Calculated properties

HfSi2O6 [C2/c]
functional: r²SCAN
energy released upon reaction with solid Ni: 0.00 eV per Ni atom
relative mass increase Δm/m_0 for the first Ni uptake step: 0.0 %

Ba6Ga2O10 [I4/m]
functional: r²SCAN
remark: the crystal is unstable
energy released upon reaction with solid Ni: 3.15 eV per Ni atom

rock-salt TiN [Fm-3m]
functional: r²SCAN
energy released upon reaction with solid Ni: 0.00 eV per Ni atom
relative mass increase Δm/m_0 for the first Ni uptake step: 0.0 %